Compound, Symmetry, Case, Functional, Remark, Result, measured
Cl adatom overlayer on Mo(110), -, 1.12 nm² cell, rev-vdW-DF2, -, work function at a coverage of 0.9 per nm² 4.78 eV; layer-averaged Bader charge of the adsorbates at a surface density of 0.9 nm⁻² -0.60 e; work function at a coverage of 3.6 per nm² 4.63 eV; layer-averaged Bader charge of the adsorbates at a surface density of 3.6 nm⁻² -0.61 e; work function at a coverage of 5.3 per nm² 4.61 eV; layer-averaged Bader charge of the adsorbates at a surface density of 5.3 nm⁻² -0.59 e, -
"polar orthorhombic HfO₂ whose cation sites are 6.25% Y and 3.12% Ce, with 1.56% of the O sites vacant to compensate", -, "stress-free, one quasi-random Hf29Y2CeO63 cell, uniform polarization reversal with oxygen crossing the cation planes, through Pbcm", LDA, the same calculation in r2SCAN+rVV10 missed its lab check; real films switch at far lower fields, "intrinsic coercive field from max. dE/dP along the path, forward switching 17.6 MV/cm; backward intrinsic coercive field (maximum-slope estimate from the switching path) 19.7 MV/cm", -
TaSi₂ (tantalum disilicide), P6₂22, "Ag diffusing by the vacancy mechanism, on Si's site, paired with a vacancy of Si, rich limits set by the pure elements or spontaneous vacancies, ignoring other compounds", optB86b-vdW on r2SCAN geometries, the same calculation in r2SCAN missed its lab check; diffusion in real samples may be far faster, "activation energy of diffusion with equilibrium vacancies, Ta-rich 2.08 eV; activation energy of diffusion with equilibrium vacancies, Si-rich 2.76 eV", -
amorphous InGaZnO_x (In/Ga/Zn molar ratio 3/2/1), -, "O atom (bonded to 2 In and 1 Ga; 3.19 Å from the defect) at interstitial H (charge -1; as a hydroxyl; nearest metals Zn at 2.3 Å, In at 2.5 Å, Ga at 2.6 Å, In at 2.8 Å and In at 3.4 Å)", HSE06 on r2SCAN geometries, "such values missed their lab check; a learned potential made the glass; it may ionize in a larger cell; metals trap two of the electrons, and in HSE06 such forms are almost never as stable as charge +1", ¹⁷O quadrupolar coupling constant C_Q 5.87 MHz, -
surface-hydroxylated m-HfO₂(1̄11) (2.3 OH_t and 2.3 OH_br per nm²), -, "C atom (in C4H11HfN2; bonded to 2 H, N and Hf) of the adsorbed product of the step O-Hf(NMe2)3* → O-Hf(NMe2)(NMeCH2)* + HNMe2 (earlier: Hf(NMe2)4 binds at O-H and loses NMe2 as HNMe2), coverage 0.76 per nm²", HSE06 ΔSCF on r2SCAN+rVV10 geometries, not checked against measurements; the product may have lower forms, C 1s BE shift from C attached to 3 H and one N in TDMAHf vapor -2.35 eV, -
C₂H₄(ads) on Ni(111), -, -, detailed balance with unit sticking on rev-vdW-DF2, this method missed its lab check on binding energies, log10 of the thermal desorption rate constant k_des in s⁻¹ at 200 °C 5.0; log10 of the thermal desorption rate constant k_des in s⁻¹ at 300 °C 7.0; log10 of the thermal desorption rate constant k_des in s⁻¹ at 400 °C 8.3, -
"Si-substituted GaN in the zinc blende structure, 18.8% of cation sites, charge-balanced by empty cation sites (6.25% of cation sites)", -, "stress-free, one quasi-random Ga36Si9N48 cell", PBEsol, not checked against measurements, ΔE vs. wurtzite (B4) 30.6 meV per formula unit, -
HfZrO₄ (HZO), Pc, "interstitial Ge diffusion, an ordered alloy, path: the lowest for long-range travel along one line, charge +4", PBEsol, a rival form or path lies close; not checked against measurements, "lowest principal component of the activation elastic dipole tensor, transition state minus the orientation average of the ground state (positive if the crystal expands) -14.1 eV; ΔP_2 (ΔP_1 ≤ ΔP_2 ≤ ΔP_3), principal values of the saddle-point elastic dipole minus the orientation-averaged ground-state dipole, positive = expansive -3.9 eV; highest principal value of the activation elastic dipole tensor (saddle point minus orientation-averaged ground state, positive for expansion) 7.9 eV", -
amorphous InGaZnO_x (In/Ga/Zn molar ratio 4/1/1), -, "O atom (bonded to 3 In and 1 Ga; 3.11 Å from the defect) at interstitial H (charge -1; as H on metal; nearest metals In at 1.9 Å, In at 2.2 Å, In at 2.5 Å, In at 2.6 Å and Zn at 3.2 Å)", r²SCAN, "not checked against measurements; a learned potential made the glass; usually not the lowest form at this charge; includes a lasting rearrangement of the glass; without the cell's charged background, about 0.2 eV higher per unit of positive charge; with the core hole its sign may differ", "O 1s BE shift (initial state only) vs. mean O BE of the defect-free film 0.21 eV; O 1s binding energy shift without final-state effects, relative to the same atom in the absence of the defect 0.16 eV", -
"non-polar orthorhombic (Pbcn) HfO2 with Ce on 12.5% of the cation sites, with the dopants filling adjacent cation planes in turn, normal to the polar phase's b axis", -, "stress-free, Hf28Ce4O64 cell", PBEsol, -, shortest cell edge in the pseudocubic setting 4.990 angstrom; second-longest pseudocubic lattice parameter 5.224 angstrom; largest of the three pseudocubic cell lengths 5.673 angstrom, -
amorphous indium-gallium oxide (1:1 In:Ga), -, "O atom (bonded to 3 Ga; 2.20 Å from the defect) at interstitial H (charge -1; as a hydroxyl; nearest metals In at 2.7 Å, In at 2.7 Å, Ga at 2.9 Å, In at 3.0 Å and In at 3.0 Å)", HSE06 on r2SCAN geometries, "such values missed their lab check; a learned potential made the glass; metals trap two of the electrons, and in HSE06 such forms are almost never as stable as charge +1", ¹⁷O quadrupolar coupling constant C_Q 4.40 MHz, -
Ti (titanium), P6₃/mmc, -, r2SCAN+rVV10, -, cohesive energy 4.87 eV per atom, "Ti (hcp, P63/mmc): cohesive energy 468.92 kJ/mol"